Simulation summary

HSE06 run on ordered Ga0.75Al1.25O3 (Imma) finished: calculated bandgap = 5.11 eV
HSE06 run on CuPt-ordered Ga2SbAs (R3m) finished: calculated bandgap = 0.00 eV; vs measured: GaAs0.5Sb0.5 (alloy, F-43m): band gap = 0.81 eV
HSE06 run on Cu4NiAl3S8 (P-4) finished: calculated bandgap = 0.89 eV
r²SCAN0 run on Sr15Cu(O2)16 (C2/m) finished: calculated bandgap = 4.73 eV